| crystal | space group | case | method | energy separation between the dopant's acceptor level and the closer band edge [eV] |
|---|---|---|---|---|
| As$_{3}$S$_{4}$Cl | Pmn2$_{1}$ | point defect $\mathrm{Ge_{As}}$ | derived from HSE06, and from the study of a defect (r²SCAN+rVV10, against HSE06's band edges) | 1.51 |
| Mg3B2N4 | Ccce | Li on Mg's site | derived from HSE06, and from the study of a defect (r²SCAN, against HSE06's band edges, with one trapped carrier's self-interaction removed) | 1.45 |
| K3Ta2As4O12Cl | P-3 | Ge on As's site | derived from HSE06, and from the study of a defect (r²SCAN, against HSE06's band edges) | 2.10 |
| ordered Cs$_{0.5}$Rb$_{0.5}$Ga$_{0.5}$Al$_{0.5}$Se$_{2}$ | C2 | point defect $\mathrm{Be_{Al}}$ | derived from HSE06, and from the study of a defect (r²SCAN, against HSE06's band edges) | 0.83 |